hexagonal La₂O₃ (space group P3̄m1), substitutional N impurity at the O site next to a substitutional N impurity at the O site, charge -1, spin 1/2, on the O site with 6 La at a mean 2.73 Å and the O site with 4 La at a mean 2.39 Å, about Cs symmetry, nucleus: La with 6 O at 2.37 to 2.86 Å and 1 N at 2.39 Å, 5.08 Å from the atom with the most spin
functional: hybrid DFT (HSE06)
remark: this charge is never the stable one; the isotropic part lacks core polarization
smallest-magnitude principal value of the ¹³⁹La hyperfine tensor: 19.9 MHz
¹³⁹La A-tensor principal component (intermediate in magnitude): 20.1 MHz
¹³⁹La A-tensor principal component (largest in magnitude): 25.0 MHz